First-principles data

1. MnFePtNi5 [No. 71]: DFT (PBEsol) DOS within ~0.4 eV of E_F 0.851 states/eV per atom, DOS spin polarization near E_F -18.19 %, largest local magnetic moment (spin contribution) 3.286 Bohr magnetons, total energy with respect to the Amm2-ordered phase 0.300 meV per atom
2. tetragonal dimanganese antimonide [No. 129], [001] axis strained uniaxially by +1.5%: DFT (PBE) DOS within ~0.4 eV of E_F 0.846 states/eV per atom, largest local magnetic moment (spin contribution) 3.198 Bohr magnetons, uniaxial stress (tension positive) 1.420 GPa; vs expt.: unstrained Mn2Sb (Cu2Sb type, P4/nmm): ordered moment = 3.9 μB (for Mn, Mn2 site, antiparallel to Mn1)
3. Mo3ReS5Se3 [No. 6], under biaxial strain of +1.5% in the (001) plane: optB86b-vdW DOS within ~0.4 eV of E_F 0.291 states/eV per atom
4. HfCo6Ge3Si3 [No. 187], [11-20] axis strained uniaxially by -1.5%: DFT (PBEsol) DOS within ~0.4 eV of E_F 0.670 states/eV per atom, strain energy E_s 2.858 meV per atom, uniaxial stress (tension positive) -4.846 GPa